{"compound": "the reaction CH3C(C)CHC(C)CH3* → CH3C(C)CH* + CH3CC* on Ru(0001) precovered with 9.8 O per nm²", "system": "1.02 nm² cell", "method": "optB88-vdW//rev-vdW-DF2", "remark": "the same calculation in rev-vdW-DF2 missed its lab check on clean surfaces' barriers; the barrier may be too high, as the path starts above the reactants' lowest state", "forward barrier Ea,fwd, referenced to the adsorbed reactant [eV]": 2.73, "reverse reaction barrier with respect to separately adsorbed products [eV]": 1.41, "transition-state destabilisation relative to the clean surface, both energies referenced to the gas (positive = less stable) [eV]": 2.47}
{"compound": "Mo(CH2CHCH2)(CO)2* → Mo(CH2CHCH2)(CO)* + CO* on Mo(110)", "method": "optB88-vdW//rev-vdW-DF2", "remark": "the same calculation in rev-vdW-DF2 missed its lab check", "forward barrier Ea,fwd, referenced to the adsorbed reactant [eV]": 0.21}
{"compound": "surface reaction CH3CH2OH_ads → CH3CH2O_ads + H_ads on single-crystal Rh(111)", "method": "rev-vdW-DF2", "remark": "this method missed its lab check", "forward barrier Ea,fwd, referenced to the adsorbed reactant [eV]": 0.80, "apparent activation energy relative to the gas-phase reactant [eV]": 0.05}